Task: estimate the PBEsol on HSE06 geometries result for a pair made of a substitutional Hf impurity at the Al site and a substitutional S impurity at the N site (HfAl–SN) in wurtzite AlN (charge +1, spin 1/2, about Cs symmetry, nucleus: Al with 4 N at 1.86 to 1.90 Å, 3.23 Å from the atom with the most spin, mean of 2 alike) (remark: the isotropic part lacks core polarization).
Answer: isotropic ²⁷Al HFCC 5.49 MHz and ²⁷Al anisotropic hyperfine constant b (A∥ = a + 2b) 0.85 MHz

Task: estimate the r²SCAN on HSE06 geometries result for a pair made of an Al vacancy and H in an interstitial position (V_{Al}–H_{i}) in theta-Al2O3 (charge +1, spin 3/2, on the Al site with 4 O at a mean 1.77 Å, about Cs symmetry, nucleus: Al with 6 O at 1.85 to 2.01 Å, 1.91 Å from the atom with the most spin, mean of 2 alike) (remark: the isotropic part lacks core polarization).
Answer: isotropic ²⁷Al HFCC -8.06 MHz and ²⁷Al anisotropic hyperfine constant b (A∥ = a + 2b) 0.36 MHz